| formula | symmetry | system | theory | remark | result |
|---|---|---|---|---|---|
| Pt₂GeSi | Pmn2₁ | - | rev-vdW-DF2 | - | D(E) averaged from about 0.2 eV below to about 0.2 eV above E_F 0.251 states/eV per atom |
| palladium diantimonide | Pa3̄ | (001) face, 6.5 Å slab | AM05 | doubtful | D(E) averaged from about 0.2 eV below to about 0.2 eV above E_F 0.274 states/eV per atom |
| PtCu₄ | R3̄m | (101̄1) face, 9.1 Å slab | revPBE | doubtful: the k-mesh, or the interpolation on it, may be too coarse | D(E) averaged from about 0.2 eV below to about 0.2 eV above E_F 0.375 states/eV per atom |
| 2H-silver | - | - | LDA | - | D(E) averaged from about 0.2 eV below to about 0.2 eV above E_F 0.294 states/eV per atom; mean Fermi velocity ⟨v_F⟩ 13.13 10⁵ m/s |